Simulation summary

We ran r2SCAN on hydrogen interstitial (H_i) in a-In-Ga-Zn-O with In:Ga:Zn = 4:1:1 (defect charge -1, H bridging two In at 1.75 and 2.05 Å, H to nearest O 2.25 Å) (remark: a learned potential made the glass; this method's wavenumbers just missed their lab check) and found that its highest harmonic wavenumber of H is 1720 cm-1 and its Bader charge of H is -0.38 e.

We ran r2SCAN+rVV10 on the 180° domain boundary on (11-20) in wurtzite Al$_{0.833}$Gd$_{0.167}$N (inversion domain boundary of armchair type, one random atomic arrangement on 240 sites, no configurational averaging) and found that its mean bond length of Al (inside a domain) is 1.915 Å, its mean bond length of Gd (inside a domain) is 2.244 Å, its mean bond length of Al (at the wall) is 1.912 Å and its mean bond length of Gd (at the wall) is 2.249 Å.

When the splitting of the silicon–hydrogen bond of Si(GeH$_{3}$)(SiH$_{3}$)$_{2}$–H (a cluster mimicking SiGe) by HF dissolved in water (3 added explicit waters, c(etchant) = 1 mol/L, along the associative path) is calculated with ωB97M-V/SMD//B3LYP-D4 (remark: this method missed its lab check; the change with temperature is unreliable), the Gibbs energy barrier at 80 °C (largest rise from the reactants or any minimum reached first) is 99.0 kJ/mol and the log10 of the Eyring rate per bond in s⁻¹ (80 °C, 1 mol/L of etchant) is -1.8.

We ran PBE0-D3(BJ)//ωB97X-D3(BJ) on the polar dissociation of an isolated ZnCl$_{2}$(OH$_{2}$) molecule to ZnCl$_{2}$⁻ and H$_{2}$O⁺ by electron impact (remark: not checked against measurements) and found that its thermochemical threshold energy at 0 K is 11.79 eV.

When a short-circuited Pt(001)/PbTiO$_{3}$(001)/Pt(001) capacitor with a tetragonal P4mm film (16 cation planes thick, ending in TiO2 below and PbO above, fcc Pt strained to fit the film, abrupt single-domain model, polarized away from the top interface) is calculated with PBEsol with a finer k-mesh on r2SCAN+rVV10 geometries (remark: the same calculation in HSE06 missed its lab check; a band edge is near the Fermi level in r2SCAN+rVV10, so carriers may spill into the film), the electron barrier (interface that the polarization points away from) is 0.98 eV, the electron barrier (interface that the polarization points toward) is -0.01 eV, the hole barrier (interface that the polarization points away from) is 0.67 eV and the hole barrier (interface that the polarization points toward) is 1.66 eV.

When the Ru_Ta defect 2.2 Å below the Ta(110) surface is calculated with r2SCAN+rVV10 on rescaled rev-vdW-DF2 geometries (remark: the same calculation in rev-vdW-DF2 missed its lab check on pure metals), the substitution energy (Ru taken from solid Ru, Ta returned to solid Ta) is -0.96 eV and the segregation energy (from the like site 4.6 Å deep, negative if this site is favored) is 0.32 eV.

We ran r2SCAN-D4//ωB97X-D3(BJ) on the gas-phase dissociative ionization e⁻ + MoCpF → MoF + Cp⁺ + 2 e⁻ (remark: not checked against measurements) and found that its thermochemical threshold energy at 0 K is 11.94 eV.

We ran ωB97X-D3(BJ) on the reactant complex (RC) of CH$_{3}$CH$_{2}$OH(g) + cyclo[OSiH$_{2}$OSiH$_{2}$](g) → CH$_{3}$CH$_{2}$OSiH$_{2}$OSiH$_{2}$OH(g) (singlet; second reactant: a molecular model of a siloxane ring of two Si; surface modeled: silica) and found that its H-O distance (bond that the reaction breaks) is 0.97 Å, its H-O Mayer bond order (bond that the reaction breaks) is 0.94, its Si-O distance (bond that the reaction breaks) is 1.70 Å, its Si-O Mayer bond order (bond that the reaction breaks) is 0.98, its H-O distance (bond that the reaction forms) is 2.13 Å and its H-O Mayer bond order (bond that the reaction forms) is 0.02.

When an O atom (bonded to 1 Ga and 2 Zn; 3.87 Å from the defect) at interstitial H (charge -1; as a hydroxyl; nearest metals Zn at 2.3 Å, Zn at 2.4 Å, Ga at 2.6 Å, Ga at 2.6 Å and Ga at 2.9 Å) in amorphous Ga-Zn oxide (Ga:Zn = 1:2) is calculated with HSE06 on r2SCAN geometries (remark: such values missed their lab check; a learned potential made the glass; metals trap two of the electrons, and in HSE06 such forms are almost never as stable as charge +1), the quadrupole coupling C_Q of ¹⁷O is 5.50 MHz.

We ran HSE06 on r2SCAN geometries on an O atom (neighbours Ga at 1.86 Å (which has 5 O), Ga at 1.88 Å (3 O), In at 2.08 Å (5 O); 3.38 Å from the defect) at an O vacancy holding one H (charge 0; as H on metal; the missing O was bonded to 1 In, 1 Ga and 1 Zn; nearest metals Ga at 1.7 Å, In at 1.8 Å, Zn at 2.1 Å, Ga at 3.5 Å and Zn at 3.6 Å) in a-In–Ga–Zn–O with cation ratio In:Ga:Zn = 1:4:1 (remark: a learned potential made the glass; it may ionize in a larger cell; this form is never the stable one in HSE06) and found that its net s spin on the atom (in its PAW sphere) is 0.005 electrons and its net p spin on the atom (in its PAW sphere) is 0.035 electrons.

We ran PBE0-D3(BJ)//ωB97X-D3(BJ) on the gas-phase dissociative electron attachment e⁻ + CuH(acac) → CuH⁻ + acac (acac: acetylacetonato) (remark: not checked against measurements) and found that its thermochemical threshold energy at 0 K is 2.16 eV.

We ran r2SCAN on N substituting for O next to Sn substituting for Ga in ZnGaInO$_{4}$ in P2/m (Ga and Zn ordered in rows, charge 0, on the O site with 2 Ga at 1.88 to 2.15 Å and 2 Zn at 1.97 Å, atom: N with 1 Ga at 1.88 Å, 2 Zn at 1.95 to 1.96 Å and 1 Sn at 2.06 Å, part of the defect) and found that its Bader charge of N (ground state) is -1.55 e.

When substitutional N at the O site in a-InGaZnO with In:Ga:Zn = 2:2:1 (parent site O, CN = 4: Zn (1.91 Å), In (2.14, 2.18, 2.25 Å)) is calculated with HSE06 (remark: a learned potential made the glass; not checked against measurements, and a related check on crystals missed; a single hole may be bound too weakly; one site in one model), the effective correlation energy U is 0.27 eV.

We ran r2SCAN+rVV10 on one Cr atom on free-standing graphene with a divacancy whose 4 rim atoms are each terminated by one H (adsorption site, 74-atom periodic sheet) and found that its work function (on the atom's side) is 4.03 eV.

We ran ωB97M-V//ωB97X-D3(BJ) on gaseous HfCp(NMe2) (name: (cyclopentadienyl)(dimethylamido)hafnium) (remark: spin-contaminated) and found that its Hf 6s share of the orbital emptied by vertical ionization is 49 %, its Hf 5d share of the orbital emptied by vertical ionization is 44 % and its root-mean-square radius of the orbital emptied by vertical ionization is 1.9 Å.

We ran PBE0-D3(BJ)//ωB97X-D3(BJ) on the gas-phase dissociative ionization e⁻ + CHF2CHF → CHF=CHF + F⁺ + 2 e⁻ (parent molecule: 1,2,2-trifluoroethyl radical) (remark: not checked against measurements) and found that its thermochemical threshold energy at 0 K is 19.93 eV.

When an O atom (bonded to 3 In at 2.05 to 2.15 Å) in a-InGaO (In:Ga = 2:1) (defect-free quenched configuration #2) is calculated with HSE06 on r2SCAN geometries (remark: such values missed their lab check; a learned potential made the glass), the quadrupole coupling C_Q of ¹⁷O is 4.62 MHz.

We ran rev-vdW-DF2 on an adlayer of SiF on Ni/Si-terminated NiSi(111) (1.16 nm² cell) (remark: at best metastable in rev-vdW-DF2; lies above a mixture of thinner and denser layers in rev-vdW-DF2) and found that its work function (12.1 per nm²) is 6.48 eV and its mean Bader charge per adsorbate (12.1 per nm²) is 0.09 e.

We ran r2SCAN+rVV10//rev-vdW-DF2 on the reaction W((CH3)3CN)(N(CH3)2)* → W((CH3)3CN)* + N(CH3)2* on Si-terminated tetragonal WSi2(112) (remark: this method puts whole depositions too far uphill) and found that its reaction energy (each species adsorbed separately) is 0.01 eV.

When perovskite-phase SrTiO$_{3}$ with Ba occupying 2 of the Sr sites in 8 formula units (one SQS supercell, lattice and ions fully relaxed) is calculated with LDA (remark: not checked against measurements), the energy relative to 0.75 perovskite SrTiO3 + 0.25 perovskite BaTiO3 is 14.8 meV per formula unit.

When gaseous Ni(C2H4)(CO)3 (name: tricarbonyl(ethylene)nickel) is calculated with ωB97M-V without VV10//ωB97X-D3(BJ) (remark: not checked against measurements), the mean static electronic polarizability is 14.5 Å³.

When a Cl atom (bonded to Al, and to Si of the surface) of intact adsorbed AlMe2Cl on dried a-SiO$_{2}$ with strained, exposed Si atoms and 1.4 free OH groups per nm² (θ = 0.69 nm⁻²) is calculated with HSE06 ΔSCF on r2SCAN+rVV10 geometries (remark: not checked against measurements; one small patch, and a learned potential made the glass; the surface is metastable, as it has a lower form; at best metastable, as a reacted form is lower), the core-level Cl 2p3/2 binding-energy shift (relative to Cl bonded to Al in gaseous AlMe2Cl) is 1.13 eV.

We ran LAK on r2SCAN geometries on an O atom (bonded to 1 In and 3 Zn at 1.95 to 2.09 Å) in a-InZnO (In:Zn = 1:3) (defect-free quenched configuration #2) (remark: such values missed their lab check; a learned potential made the glass) and found that its quadrupole coupling C_Q of ¹⁷O is -1.58 MHz.

We ran transition-state theory on r2SCAN+rVV10 on the reaction MoCl5 → MoCl5* (between the inhibitors) at a full inhibitor layer of acetylacetone (enol) (bound by Hacac → C5H7O2* + ½ H2; 2.5 per nm²) on clean Ru(0001) surface (at a gas pressure of 10 Pa, in a 1.57 nm² simulation cell) (remark: not checked against measurements; from a constrained structure, not a true saddle; the adsorbed precursor is ionized, so this holds only at about one per cell; the inhibitors move aside, over an unknown barrier; the top may be a constrained point on the way into the layer; with estimated vibrations) and found that its log10 of the net rate per site in s⁻¹, ignoring competing reactions (250 °C) is 4.1, its log10 of the net rate per site in s⁻¹, ignoring competing reactions (400 °C) is 4.1 and its log10 of the net rate per site in s⁻¹, ignoring competing reactions (550 °C) is 4.0.

When Cu(111) + 1.5 H/nm² (adsorbed on the bare surface) (surface unit cell of 0.66 nm²) is calculated with r2SCAN+rVV10 (remark: this method missed its lab check on level shifts), the work function is 4.92 eV and the change in work function from the unmodified surface is -0.03 eV.

When the gas-phase reaction MoCl2(NH2)3 → MoCl2(NH2)2 + NH2 is calculated with PBE0-D3(BJ), the Mo-N distance to the leaving ligand in the reactant is 1.928 Å, the total Wiberg-Mayer bond order to the leaving ligand is 1.05, the relaxed force constant of the bond that breaks is 345 N/m, the Bader charge on the leaving ligand in the reactant is -0.39 e and the electronic dissociation energy to unrelaxed fragments is 339 kJ/mol.

We ran r2SCAN on Bi substituting for Ga in GaN and found that its unpaired electrons (charge +2) is 0.0, its unpaired electrons (charge +1) is 1, its unpaired electrons (charge 0) is 0.0 and its local moment on the Bi atom (charge +1, in its PAW sphere) is 0.04 μB.

We ran r2SCAN on vacancy-mediated migration of Ag in AlRu in Pm-3m (on the Al sublattice, in a pair with one Al vacancy) (remark: this method missed its lab check; a structure wasn't relaxed in its final electronic state; a lower, disordered structure isn't counted; an upper bound; the vacancy wasn't relaxed in its final electronic state) and found that its activation energy of diffusion at a fixed vacancy concentration is 2.96 eV.

We ran a collision-limit estimate on CCSD(T)//PBE0-D3(BJ) on the gas-phase reaction GaBr3(C2H4) → GaBr3 + C2H4 (remark: not checked against measurements; a ligand is only loosely held) and found that its log10 of an upper bound on the high-pressure rate constant in s⁻¹ (200 °C) is 12.9.

We ran r2SCAN+rVV10 on zinc blende Al0.67Sc0.33N with O on 12.5% of the anion sites and compensating vacancies on 4.17% of the cation sites (stress-free, one quasi-random Al30Sc16N42O6 cell) (remark: not checked against measurements) and found that its lattice constant a is 4.515 Å.

When NH$_{2}$ adsorbed on a bare TiN(100) slab (molecular adsorption, coverage 0.86 nm⁻²) is calculated with RPA@PBEsol//r2SCAN+rVV10 (remark: not checked against measurements), the adsorption energy (negative if bound) is -2.66 eV.

When the gas-phase dissociation OsO2Cl2⁺ → OsOCl2⁺ + O is calculated with ωB97M-V//ωB97X-D3(BJ) (remark: not checked against measurements), the dissociation energy at 0 K is 3.84 eV.